Simulation summary

HfB₂ (hafnium diboride) [P6/mmm], tungsten diffusion via vacancies, on Hf's site, paired with a vacancy of Hf / DFT-r2SCAN / q_Bader(W) at the transition state 0.88 e / magnetic moment of W at the transition state 0.62 μB / transition-state relaxation volume 1.7 Å^3 / shortest W–B separation in the transition-state geometry 2.14 Å / shortest W–Hf separation in the transition-state geometry 2.73 Å
clean Cu(111), W atom (in C5O5W; bonded to 5 C, and to 2 Cu of the surface) of the adsorbed product of the step W(CO)6 → W(CO)5* + CO*, coverage 1.14 per nm² / r²SCAN on r²SCAN+rVV10 geometries (remark: the product may have lower forms) / Bader charge on W in the ground state 1.41 e / Bader charge on core-ionised W, counting the hole's positive charge 1.07 e / adsorbate's uptake of Bader electrons in response to core ionisation (overstates the charge transfer) 0.88
Ti₂AlC [P6₃/mmc], tungsten dopant on a titanium site (W_Ti) / DFT-r2SCAN / W Bader charge 0.35 e / local magnetic moment on W 0 μB / relaxation volume -3.0 Å^3 / shortest W-C interatomic distance 2.09 Å
clean TiN(100), W atom (bonded to 5 Cl, and to N of the surface) of intact adsorbed WCl5, coverage 0.86 per nm² / r²SCAN on r²SCAN+rVV10 geometries / Bader charge on W in the ground state 1.74 e / Bader charge on core-ionised W, counting the hole's positive charge 1.31 e / W atomic spin moment (ground state) 1.08 μB / m_spin at the W site (core hole present) 0.00 μB / adsorbate's uptake of Bader electrons in response to core ionisation (overstates the charge transfer) 1.24
Ni₃Si (trinickel silicide) [Pm-3m], tungsten dopant on a silicon site (W_Si) / DFT-r2SCAN / W Bader charge 0.89 e / local magnetic moment on W 0 μB / relaxation volume 5.3 Å^3 / shortest W-Ni interatomic distance 2.48 Å
α-cristobalite SiO2(101) with 4.9 single silanols per nm², W atom (in Cl3HW; bonded to H and 3 Cl, and to 2 O of the surface) of the adsorbed product of the step O-WCl4* + AlHMe2 → O-WHCl3* + AlMe2Cl (earlier: WCl5 binds at O-H and loses Cl as HCl), coverage 0.61 per nm² / r²SCAN on r²SCAN+rVV10 geometries (remark: the product may have lower forms; less sure, as electrons probably drifted into a level that the hole pulls down) / Bader charge on core-ionised W, counting the hole's positive charge 2.04 e / m_spin at the W site (core hole present) 0.64 μB / adsorbate's uptake of Bader electrons in response to core ionisation (overstates the charge transfer) 0.33
clean Rh(111), W atom (in Cl2OW; bonded to O and 2 Cl, and to 2 Rh of the surface) of reacted WOCl4 (split into Cl2OW (on Rh) and 2 × Cl (on Rh)), coverage 1.01 per nm² / r²SCAN on r²SCAN+rVV10 geometries (remark: other products may be lower) / Bader charge on W in the ground state 1.93 e / Bader charge on core-ionised W, counting the hole's positive charge 1.50 e / adsorbate's uptake of Bader electrons in response to core ionisation (overstates the charge transfer) 1.22
an extra W atom in amorphous HfAl2O5, charge +4, mean over cells / DFT-r2SCAN (remark: a learned potential made the glass; a saddle is unconfirmed) / Q_Bader(W) at the saddle point of the migration path 2.24 e / net spin moment at the migration saddle point 0.0 μB / d_min(W–X), X = any atom, migration saddle point 1.83 Å / host strain energy at the saddle point of the hop 16.02 eV
RhAl (rhodium aluminide) [Pm-3m], tungsten dopant on a rhodium site (W_Rh) / DFT-r2SCAN / W Bader charge -2.68 e / local magnetic moment on W 0 μB / relaxation volume 3.9 Å^3 / shortest W-Al interatomic distance 2.58 Å / shortest W-Rh interatomic distance 3.03 Å
sandwich of m-phase HfO₂(010) between tungsten (110) slabs (oxygen content raised by 5.6 atoms per nm²), W atom (bonded to 10 W at 2.59 to 3.18 Å, 1 Si at 2.68 Å and 1 Hf at 3.34 Å; bonded to the added Si; in the electrode's outer plane) at Si on Hf's site (2.0 Å into the monoclinic HfO2(010) from the electrode's outer plane) in a stack / DFT-r2SCAN (remark: one small model of the interface; includes a wider rearrangement of the stack) / Bader charge on W in the ground state -0.02 e
MoN (molybdenum mononitride) [Pnma], one excess W atom, having taken the site of one Mo, which it pushed off / DFT-r2SCAN / W Bader charge 1.70 e / local magnetic moment on W 0 μB / relaxation volume 23.7 Å^3 / shortest W-N interatomic distance 2.11 Å / shortest W-Mo interatomic distance 2.67 Å
an extra W atom in amorphous Si4O5N2, charge +1, mean over cells / DFT-r2SCAN (remark: a learned potential made the glass) / Bader charge of tungsten (W) at the beginning of the diffusion hop 1.18 e / net magnetic moment (spin) before the hop 3 μB / distance from W to its nearest atom at the start of migration 1.97 Å / strain energy of the glass in the initial state of migration 3.73 eV